Computed values

| compound | space group | case | functional | result |
|---|---|---|---|---|
| (110)-oriented tetragonal HfTiNb3Tc surface | P4mm, #99 | - | DFT-PBEsol | surface energy 2.20 J m-2 |
| hexagonal Tm5Pb3Ge | P63/mcm, #193 | - | DFT-PBEsol | V/N 25.1 A^3/atom |
| hexagonal CaHf3B8 | P6/mmm, #191 | - | the bands' velocities (r²SCAN, with PBEsol's spin-orbit correction) | r²SCAN intraband plasma frequency with spin-orbit coupling correction, if any 3.31 eV |
| SnGeTe2 | Cm | temperature: 900, bands: hse06, carriers: holes, doping: 19 | perturbation theory (r²SCAN) | ion-clamped dielectric constant passed to AMSET 31.8 |
| Th3P4-type La3Se4 | - | - | DFT-r2SCAN | bulk elastic modulus 68 GPa |
| Ni3InGe2 | P6/mmm | compare: mixture | DFT (LDA) | theoretical Kohn–Sham gap in the local-density approximation (LDA) 0.00 eV |
| cubic LiAg2Ge | Fm-3m, #225 | spin-orbit: if heavy | isotropic Eliashberg theory in r²SCAN | isotropic Eliashberg T_c 0.7 K |
| rhombohedral ordered PtSn0.5Si0.5Se | R3, #146 | temperature: 900, bands: hse06, carriers: holes, doping: 19 | phonons at Γ and the response to a field (r²SCAN+rVV10) | zero-frequency dielectric constant ε(0) given to AMSET 25.1; effective polar phonon frequency in energy units 27 meV |